Computed values

Task: estimate the r2SCAN+rVV10 result for an isolated slab with 8 metal-atom layers built from bulk ferroelectric Pca21 HfO2 in the (101) orientation (polar axis c, with 3 HCl taken up on each face per 36 Å² cell) (remark: not checked against measurements; it may have no barrier to the lower form; only metastable).
Answer: mean Cl–cation bond length for 1-coordinated Cl at the positive polarization face 2.39 Å, mean q_Bader of Cl (1 cation neighbors) at the P⁺ face -0.63 e, avg. Cl bond length (Cl CN = 3, positive polar face) 2.73 Å, mean Bader charge qB of μ_3-Cl at the surface on the positive side of the polarization -0.68 e, avg. O bond length (O CN = 3, positive polar face) 2.12 Å and mean Bader charge qB of μ_3-O at the surface on the positive side of the polarization -1.30 e